- GeS2 [I-42d]: optB88-vdW (remark: doubtful: it relaxed to a cell whose proportions differ from the given one's by over 8%) G_Hill 16.84 GPa, Young's modulus (Voigt–Reuss–Hill average) 41.11 GPa, second-order elastic constant C11 42.07 GPa, second-order elastic constant C12 2.94 GPa, second-order elastic constant C13 26.93 GPa, second-order elastic constant C33 50.12 GPa; vs experimental value: GeS2 (amorphous): shear modulus 8.9 GPa, Young's modulus 20 GPa
- NiCuSn4 [No. 123]: DFT-PBEsol density of states N(E) averaged over approximately EF ± 0.4 eV 0.398 states/eV per atom
- Ti2HfTaC2N2 [No. 8], superlattice period 1 + 1: optPBE-vdW density of states N(E) averaged over approximately EF ± 0.4 eV 0.363 states/eV per atom
- NaLiCa2Cl6 [No. 146], superlattice period 1 + 1: DFT-HSE06 hole conductivity effective mass (directional harmonic mean) 1.388 m0